rhombohedral lanthanum lutetium oxide [#148] by DFT-PBEsol → calculated band-gap energy 3.76 eV; vs experiment: LaLuO3 (perovskite, Pnma): optical gap = 5.6 eV
(1 0 0) orthorhombic Co₄Ir₂Pt surface [#44], 6.5 Å film by DFT-PBEsol → mean nearest-neighbour distance 2.458 Å, film thickness (nucleus to nucleus) 5.214 Å, min. internuclear distance 2.399 Å